r²SCAN gives the (2-21) Ca4HfN4 surface (P-1) (terminated by CaN (out of Ca4HfN4) over Ca3HfN3 (out of Ca4HfN4) and Ca4HfN4, from the bulk band edges) an ionization potential of 3.0 eV. HSE06 gives a disordered solid solution of Er0.5Gd0.5VO4 (I41/amd) (remark: 4f levels left out) a calculated band gap of 4.5 eV.